Calculated properties

## BiSrO$_2$Cl (space group P2$_1$/m, #11), (010) slab, 6.3 Å film
GGA-PBEsol results
E$_{surf}$: 0.55 J/m^2

## CuV$_9$ (space group Cmmm, #65), (010) slab, 7.9 Å film
vdW-DF3-opt2 results
remark: doubtful: it includes the strain energy of another functional's geometry
E$_{surf}$: 2.58 J/m^2